Calculated properties

Zn5STe4 [I-4]; GW (G0W0@r2SCAN); theoretical bandgap 2.47 eV